Simulation summary

Formula & Space group & System & Theory & Remark & Result \\
\hline
second intermediate in the aqueous cleavage of the Si-N bond of Si(NH2)2F-NHSiH3 (a cluster model of silicon nitride) by water & - & 4 further explicit waters, in pure water, associative path; at this point: adduct & ωB97M-V/SMD//B3LYP-D4 & - & Si-N Wiberg bond order (bond to the leaving group) 0.78; IAO charge on the central Si atom 1.81 e; intrinsic atomic orbital (IAO) charge of the departing nitrogen -1.18 e; Wiberg bond index of the newly formed Si–O bond 0.42 \\
chlorine–krypton neutral-atom pair in isolation & - & lowest electronic state found, relative to the separated-atom limit & scalar-relativistic CCSD(T) & not checked against measurements & interatomic potential energy U(r) at r = 0.9 Å 186.9 eV; interatomic potential energy U(r) at r = 1 Å 126.1 eV; interatomic potential energy U(r) at r = 1.1 Å 83.98 eV; interatomic potential energy U(r) at r = 1.2 Å 55.99 eV; interatomic potential energy U(r) at r = 1.3 Å 37.82 eV; interatomic potential energy U(r) at r = 1.4 Å 26.15 eV \\
gas-phase reaction Ti(NHMe)(NMe2)3 → Ti(NMe2)3 + NHMe & - & - & a collision-limit estimate on CCSD(T)//PBE0-D3(BJ) & not checked against measurements & upper limit of log10 k∞ (k∞ in s⁻¹) at 200 °C -21.5; upper limit of log10 k∞ (k∞ in s⁻¹) at 300 °C -14.5; upper limit of log10 k∞ (k∞ in s⁻¹) at 400 °C -9.5 \\
P21/c Hf₀.₅Zr₀.₅O₂ with 6.25% of the cations replaced by Sn & - & σ = 0, single SQS configuration, Hf₁₅Zr₁₅Sn₂O₆₄ & r2SCAN+rVV10 & - & mean Born effective charge on Sn atoms 4.57 e; mean Born effective charge on Hf atoms 5.17 e; mean Born effective charge on Zr atoms 5.25 e; mean Born effective charge on O atoms -2.58 e \\
c-Si (Fd-3m) at a substitutional Ga doping level of 7.7×10²⁰ cm⁻³ (atomic fraction 1.56%) & - & periodic neutral impurities, r2SCAN lattice of the undoped host & r2SCAN & - & mean normal strain (εxx + εyy + εzz)/3 on freeing the cell 0.071 %; (Δa/a)/N_dopant 0.92 Å3 \\
wurtzite AlN & P63mc & B on Al's site next to a vacancy of N, in its lowest form at each charge & DD-r2SCAN & not checked against measurements & trap level Et − Ev (+/0) 5.11 eV; pressure coefficient of ε(+1/0) − EV -1 meV/GPa; pressure dependence of the (+1/0) level depth below EC, d(EC − ET)/dP 45 meV/GPa \\
hydrolysis of the Al–O bond in the Al₂O₃ cluster model Al(OH)₂(H₂O)-OAl(OH)₂(H₂O) by H2O in aqueous solution & - & hydrolysis in pure H₂O, 3 explicit waters in addition to the reactants & ωB97M-V/C-PCM//B3LYP-D4 & this method missed its lab check; the change with temperature is unreliable; the metal has fewer neighbors than in many solids, so may react far more easily than its film; the metal may hold too few waters; ωB97M-V's barriers on metals are below measured ones; forms with a further bridge, which can be much lower, were left out & log10(k_Eyring/s⁻¹) per bond at 80 °C in pure water 8.3; log10(k_Eyring/s⁻¹) per bond at 160 °C in pure water 8.4 \\
the reaction Mo(N(CH3)2)4* + O* → Mo(CH3NCH2)(N(CH3)2)3* + OH* on Mo(110) & - & - & r2SCAN+rVV10//rev-vdW-DF2 & this method puts whole depositions too far uphill & reaction energy with each species adsorbed separately -0.13 eV \\
the reaction Ru(chd)(CO)3* → Ru(cyclo[CH2CHCHCHCHCH])(CO)3* + H* on Ru(0001) precovered with 5.0 O per nm² & - & 1.59 nm² cell, chd: 1,3-cyclohexadiene & r2SCAN+rVV10//rev-vdW-DF2 & the same calculation in rev-vdW-DF2 missed its lab check on clean surfaces' barriers; the barrier may be too high, as the path starts above the reactants' lowest state; it binds differently on the clean surface & ΔΔE_TS (covered − clean, each vs. gas phase) 1.53 eV \\
low-density a-InGaZnO₄ (ρ = 5.24 g/cm³) & - & O atom (bonded to 1 Ga and 2 Zn; 3.85 Å from the defect) at interstitial H (charge -1; as a hydroxyl; nearest metals Zn at 2.4 Å, Zn at 2.4 Å, Ga at 2.6 Å, In at 2.9 Å and In at 3.5 Å) & LAK on r2SCAN geometries & such values missed their lab check; a learned potential made the glass; it may ionize in a larger cell; metals trap two of the electrons, and in HSE06 such forms are almost never as stable as charge +1 & C_Q (e²qQ/h) of ¹⁷O 4.77 MHz \\
a-In–Ga–Zn–O with cation ratio In:Ga:Zn = 2:1:2 & - & hydroxyl's O at interstitial H (charge +1) & r2SCAN with a full core hole & such values missed their lab check; a learned potential made the glass; some sites aren't minima in HSE06; some sites include a lasting rearrangement of the glass & chemical shift of the O K-edge NEXAFS onset from the same atom's defect-free value, mean across 14 sites 1.72 eV; shift of the O K-edge absorption threshold with respect to the same atom in the absence of the defect, minimum across 14 sites 1.19 eV; shift of the O K-edge absorption threshold with respect to the same atom in the absence of the defect, maximum across 14 sites 2.42 eV; 1σ(ΔE_onset) for O K-edge absorption over 14 sites 0.42 eV; shift in the O K-edge absorption threshold from that of the same atom with no defect, average of the 3 sites with bonds to 2 indium and 1 zinc atoms 1.82 eV; shift in the O K-edge absorption threshold from that of the same atom with no defect, average of the 3 sites with bonds to 1 indium and 1 zinc atoms 1.41 eV \\
4H-silicon carbide & - & B–vacancy complex (B(Si)–V(C)), 4H polytype, charge 0, spin 1/2, on the hexagonal site of C and the quasi-cubic site of Si, about Cs symmetry, nucleus: Si with 4 C at 1.88 Å, 3.04 Å from the atom with the most spin & HSE06 & the isotropic part lacks core polarization & ²⁹Si principal hyperfine coupling constant (smallest in magnitude) -21.6 MHz; intermediate-magnitude principal value of the ²⁹Si hyperfine tensor -22.3 MHz; ²⁹Si A-tensor eigenvalue of greatest magnitude -28.4 MHz \\
MoCl5 adsorbed on bare α-Al2O3(0001) & - & coverage 0.73 per nm², intact & rev-vdW-DF2//r2SCAN+rVV10 & not checked against measurements; partly dissociated, with a bond stretched by over 18%; at best metastable, as a reacted form is lower in r2SCAN+rVV10; a bond of the surface opens & Ead (negative values indicate attraction to the surface) -2.90 eV \\
hafnon (hafnium orthosilicate) & - & B-for-Si substitution, Δμi = 0 for all elements, relative to the elemental phases & HSE06 & not checked against measurements & formation energy ΔEf with the Fermi level at the center of the bandgap 1.99 eV; thermodynamically stable charge state at EF = E_VBM + Eg/2 -1 e; defect formation energy of the +2 charge state for EF at the valence band edge 2.94 eV; defect formation energy of the +1 charge state for EF at the valence band edge 3.38 eV; defect formation energy of the 0 charge state for EF at the valence band edge 4.43 eV; defect formation energy of the -1 charge state for EF at the valence band edge 5.60 eV \\
oxygen vacancy with incorporated fluorine near the interface of amorphous SiO₂ on amorphous InGaZnO₄, model 2 & - & d_int = 0.5 Å (in a-InGaZnO₄, from interface #2) & HSE06 & one site in one model; not checked against measurements & binding energy of F relative to a free F atom (positive if bound), charge state +1 before and after binding 6.72 eV \\
RuCl₂(CO)₃(ad) + SiI₃(ad) → RuCl(CO)₃(ad) + SiClI₃(ad) on RuSi(110) (CsCl prototype, Ru/Si termination) & - & - & rev-vdW-DF2 & further bonds break past the saddle & d(Ru–Cl) at the transition state for the bond being cleaved 3.00 angstrom; transition-state Cl–Si distance for the bond being formed 2.62 angstrom; rigid-slab imaginary frequency at the first-order saddle point, given as a positive number 104 cm^-1; Bader charge on the adsorbate in the transition state (net) -0.89 e; ZPE correction to Ea,fwd 0.01 eV \\
a-In–Ga–Zn–O with cation ratio In:Ga:Zn = 1:3:6 & - & In atom (bonded to 5 O; 2.89 Å from the defect) at interstitial H (charge +1; as a hydroxyl; nearest metals Ga at 2.4 Å, Zn at 2.4 Å, Ga at 2.6 Å, In at 2.9 Å and Ga at 3.1 Å) & r2SCAN & not checked against measurements; a learned potential made the glass; without the cell's charged background, about 0.2 eV higher per unit of positive charge; with the core hole its sign may differ & initial-state ΔBE(In 1s) vs. the In mean in the defect-free film 0.32 eV; initial-state In 1s core-level binding energy shift relative to the same atom in the defect-free structure 0.10 eV \\
the gas-phase dissociative ionization e⁻ + CCl → C⁺ + Cl + 2 e⁻ & - & - & ωB97M-V//ωB97X-D3(BJ) & not checked against measurements & thermochemical reaction threshold ΔE(0 K) 15.49 eV \\
Ga-doped layered hexagonal Al₀.₇₅Sc₀.₂₅N (50% of cation sites, layers held flat) & - & σ = 0, single SQS configuration, Ga₂₄Sc₁₂Al₁₂N₄₈ & r2SCAN+rVV10 & - & average Bader charge per Ga atom 1.69 e; average Bader charge per Al atom 2.51 e; average Bader charge per Sc atom 1.89 e; average Bader charge per N atom -1.95 e \\
dissociative electron attachment to gas-phase CF₃COF yielding CF₂CFO⁻ + F & - & parent molecule: trifluoroacetyl fluoride & ωB97M-V//ωB97X-D3(BJ) & not checked against measurements & thermochemical reaction threshold ΔE(0 K) 2.89 eV \\
ion-pair production in the gas phase (e + SO(OH)₂ → SO₂(OH)⁺ + H⁻ + e) & - & parent molecule: sulfurous acid & ωB97M-V//ωB97X-D3(BJ) & not checked against measurements & thermochemical reaction threshold ΔE(0 K) 12.59 eV \\
beta-gallia & C2/m, monoclinic & F-for-O substitution, charge +1, at a 3-fold site of O, Cs symmetry, atom: the defect's F, with 3 Ga as neighbours & RPBE at r2SCAN's lattice & - & Einstein frequency along the stiffest axis (all other atoms fixed) 403 cm^-1 \\
bixbyite indium sesquioxide & Ia3̄, cubic & N interstitial, Δμi = 0 for all elements, relative to the elemental phases & rev-vdW-DF2 with HSE06 band edges & a lower state may be missing; not checked against measurements & formation energy ΔEf with the Fermi level at the center of the bandgap 3.06 eV; thermodynamically stable charge state at EF = E_VBM + Eg/2 2 e \\
gaseous AlH2(NHtBu) & - & name: (tert-butylamido)dihydridoaluminium & ωB97M-V//ωB97X-D3(BJ) & - & energy change on structural relaxation of the cation after vertical ionization -0.50 eV \\
perovskite SrTiO3 with 1 Al for Ti and 1 Nb for Ti in 8 formula units & - & lowest arrangement found, stress-free, space group Pm, pseudocubic axes a ≤ b ≤ c, single domain at 0 K and fixed strain & LDA & the same calculation in r2SCAN+rVV10 missed its lab check; functionals disagree over twofold along one direction; the cell is polar, so this may be a frozen ferroelectric's response; omits the quantum motion that keeps real SrTiO3 non-polar & lowest eigenvalue of ε(0) 151; middle eigenvalue of the static dielectric tensor 187; static relative permittivity εr (maximum principal value) 187 \\
dissociative ionization channel e⁻ + GeH₂(CF₃)(g) → GeH₂⁺(g, loosely bound fragments) + CF₃(g) + 2 e⁻ & - & - & ωB97M-V//ωB97X-D3(BJ) & not checked against measurements & thermochemical reaction threshold ΔE(0 K) 10.81 eV \\
SiOCH model surface of methylated a-SiO₂ (2.8 Si-CH₃/nm², 1.4 OH/nm²) & - & reaction O-H* + SiH3(nBu) → O-SiH2(nBu)* + H2 (SiH3(nBu) = butylsilane), supercell area 1.45 nm², p_gas = 10 Pa & transition-state theory on optB88-vdW//r2SCAN+rVV10 & not checked against measurements; one patch of a glass that a learned potential made; the slab may have a lower form & common logarithm of k_des in s⁻¹ for the volatile product at 250 °C 12.7 \\
HfO2 & Pca21 & Cu migration by the interstitial mechanism, path: the lowest for long-range travel along one line, charge +1 & r2SCAN & not checked against measurements & activation energy for migration under hydrostatic strain, volume change -1.5% 1.175 eV; activation energy for migration under hydrostatic strain, volume change +1.5% 1.044 eV; migration barrier Em (ε_biaxial = -2%, (001) plane) 1.269 eV; migration barrier Em (ε_biaxial = +2%, (001) plane) 0.922 eV; diffusion barrier under uniaxial [100] loading, strain -1% 1.175 eV; diffusion barrier under uniaxial [100] loading, strain +1% 1.045 eV \\
a-In–Ga–Zn–O with cation ratio In:Ga:Zn = 4:2:3 & - & O atom (bonded to 2 In and 1 Zn; to 2 In, 1 Ga and 1 Zn without the defect; 2.40 Å from the defect) at an O vacancy holding two H (charge 0; as two H on metals; the missing O was bonded to 2 In and 2 Ga; nearest metals Ga at 1.7 Å, Ga at 2.2 Å, In at 2.4 Å, In at 2.4 Å and Zn at 3.6 Å) & r2SCAN & not checked against measurements; a learned potential made the glass; with the core hole its sign may differ & initial-state ΔBE(O 1s) vs. the O mean in the defect-free film -0.08 eV; initial-state O 1s core-level binding energy shift relative to the same atom in the defect-free structure -0.21 eV \\
gaseous Co(PF3)2⁺ & - & triplet, cation of: bis(trifluorophosphine)cobalt & ωB97X-D3(BJ) & - & center-to-ligand Co-P separation 2.278 angstrom; angle between two Co–P bonds 179 degrees \\
clean Cu(111) & - & surface Cu atom (bonded to 9 Cu, and to O of the adsorbate; 0.1 Å above the adsorbate-free surface's top heavy atom; one of 6 alike) beside intact adsorbed RuO4, surface coverage 1.14 nm⁻² & r2SCAN+rVV10 & - & shortest Cu-Cu bond distance 2.45 angstrom; longest Cu–Cu bond 2.61 angstrom; r(Cu_surf–O_ads) 1.98 angstrom \\
HfO₂-on-SiO₂ dielectric stack on the (110) surface of silicon & - & O atom (bonded to 1 Si at 1.60 Å and 1 Hf at 1.95 Å with an angle of 172°; 1.6 Å into the amorphous HfO2 from the SiO2/HfO2 interface nearest the channel's lower face) in a stack & HSE06 ΔSCF & atoms' shifts narrowly missed their lab check; one small model of the interface; includes this model's interface dipole & O 1s XPS chemical shift referenced to the mean line in the interior of the amorphous SiO₂ above the channel -1.29 eV \\